[DFT-PBEsol] tetragonal Ca4Au3Sb [I4/mmm], neutral calcium monovacancy (VCa), 32-atom cell: DOS within ~0.4 eV of E_F = 0.419 states/eV per atom
[hybrid DFT (HSE06)] CrRuIrGa, film, in (110) orientation,, about 10 Å thick, with Mo for the outermost Cr: theoretical band gap E_g = 0.00 eV
[DFT (r2SCAN)] tetragonal Sr2CoTcO6 [I4/m], (1 0 0)-oriented surface, 5.5 Å film (remark: not the ground state): maximum local spin moment = 2.442 μB
[PBEsol+DMFT] CrB-type manganese monoboride, lutetium-on-manganese substitution (LuMn), 25% Lu: largest lasting magnetic moment of any d shell in the paramagnetic regime = 2.044 μB, max. d-shell μ_inst = 2.755 μB
[DFT (r2SCAN)] SrCaMg8Ge6 [I4/mmm]: mean atomic volume = 22.2 Å^3/atom
[r²SCAN+rVV10] triclinic HfNbSeSTe2 [P1] (remark: doubtful: it includes the strain energy of another functional's geometry): energy of mixing ΔE_mix (reference states: HfNbSe2Te2 and HfNbS2Te2, both in space group Cm) = 1.606 meV/atom
[DFT (r2SCAN)] monoclinic Sc2Cu4Ni2Ge [C2/m]: crystallographic density D_x = 7.090 g/cc, average nearest-neighbor distance ⟨d_NN⟩ = 2.416 angstrom, a = 8.609 angstrom, b = 5.082 angstrom, length of lattice vector c = 5.794 angstrom, lattice angle β of the conventional cell = 99.21 degrees
[hybrid DFT (HSE06)] trigonal HgMg2S2Te [P3m1]: effective mass of electrons = 0.16 m₀
[DFT-PBEsol] trigonal PdFeTe2 [P-3m1]: formation energy from the elements = -0.15 eV/atom
[r²SCAN+D3(BJ)-ATM] tetragonal Cu3AlS4 [I-42m], neutral aluminum-on-copper antisite (AlCu) (site 1 of 2), 40-atom cell: DOS within ~0.4 eV of E_F = 0.561 states/eV per atom
[hybrid DFT (HSE06)] orthorhombic MgZrCo [Cmcm], (1 1 0)-oriented surface, 12.4 Å film (remark: doubtful: it includes the strain energy of another functional's geometry): surface energy = 1.72 J m-2
[optB88-vdW] cubic Pd7In [Fm-3m], silver-on-indium substitution (AgIn), 1 in 4 (remark: doubtful: it includes the strain energy of another functional's geometry): substitutional energy = 1.66 eV
[DFT-PBEsol] orthorhombic Ca2RhPdSn4 [Amm2], neutral calcium-on-rhodium antisite (CaRh), 32-atom cell: DOS within ~0.4 eV of E_F = 0.413 states/eV per atom
[mBEEF] orthorhombic CaAu2Ge2 [Fmmm]: theoretical band gap E_g = 0.00 eV
[rSCAN] monoclinic Al8As3PSb4 [C2]: directionally averaged hole effective mass (harmonic mean) = 0.280 m₀
[hybrid DFT (HSE06)] Rb2ReI6 [Fm-3m], (111) surface, 6.5 Å film (remark: not the ground state): ionization energy = 6.19 eV
[PET-OMat-S (machine-learned potential)] trigonal Ti6N [P-31m]: B_0 = 124 GPa
[hybrid DFT (HSE06)] cubic MgAuIn [F-43m], silver-on-indium substitution (AgIn), 1 in 16: DOS within ~0.4 eV of E_F = 0.381 states/eV per atom
[DFT (r2SCAN)] La2Mn3RhP4 [P-4m2], V substituting for Mn (site 3 of 3), 1 in 9: DOS within ~0.4 eV of E_F = 0.784 states/eV per atom
[DFT (r2SCAN)] tetragonal BaIn4Ga3 [P4/mmm], rubidium-on-barium substitution (RbBa), 1 in 4: DOS within ~0.4 eV of E_F = 0.293 states/eV per atom
[r²SCAN+rVV10] trigonal Zr5Sb3S [P-31m], neutral antimony monovacancy (VSb), 54-atom cell, from the pure elements: E_f = 3.37 eV
[hybrid DFT (HSE06)] purple plague (AuAl2) [Fm-3m], tin-on-gold substitution (SnAu), 7.69% Sn: DOS within ~0.4 eV of E_F = 0.229 states/eV per atom
[DFT-PBEsol] orthorhombic Pt5In2 [Cccm], (0 1 0)-oriented surface, 12.2 Å film: DOS within ~0.2 eV of E_F = 0.608 states/eV per atom
[r²SCAN+SOC] orthorhombic In2Ga4AlSb7 [Imm2], selenium-on-antimony substitution (SeSb) (next to 1 Ga and 3 In), 1 in 14 (remark: doubtful: it includes the strain energy of another functional's geometry): substitutional energy = -0.17 eV
[DFT (r2SCAN)] rhombohedral PtPbBi6I12 [R-3], selenium-on-iodine substitution (SeI) (2-fold site), 1 in 24: theoretical max. energy gap near E_F = 1.173 eV, theoretical HOMO-LUMO gap = 0.000 eV
[PET-MAD-S 1.6 (machine-learned potential)] monoclinic In2Al3As5 [Cm], (0 1 0)-oriented surface, 4.1 Å film: surface energy = 0.59 J m-2
[HSE06+D3(BJ)] trigonal TiSn4S5Se5 [P3m1], bromine-on-selenium substitution (BrSe) (site 3 of 5), 1 in 15: theoretical max. energy gap near E_F = 0.612 eV, theoretical HOMO-LUMO gap = 0.000 eV
[BEEF-vdW] PtSi (platinum silicide), film, in (101) orientation,, about 8 Å thick, with Co for the outermost Pt: vacuum work function = 4.49 eV
[MACE-MPA-0 (machine-learned potential)] trigonal Nb4V2C3 [P31m]: G_Hill = 72.34 GPa, VRH Young's modulus = 196.6 GPa, elastic constant C11 = 390.0 GPa, elastic constant C12 = 158.6 GPa, elastic constant C13 = 152.8 GPa, elastic constant C33 = 385.6 GPa
[EV93] tetragonal TiCuGeSi [P4/nmm], neutral silicon monovacancy (VSi), 32-atom cell: DOS within ~0.4 eV of E_F = 0.483 states/eV per atom
[r²SCAN+D3(BJ)] TeAsI [P21/m], neutral As-on-I antisite, 24-atom cell: theoretical max. energy gap near E_F = 1.208 eV, theoretical HOMO-LUMO gap = 0.000 eV
[DFT (r2SCAN)] monoclinic Ga5AlAs3Sb3 [Cm], selenium-on-arsenic substitution (SeAs) (site 3 of 3), 1 in 9: substitutional energy = 0.51 eV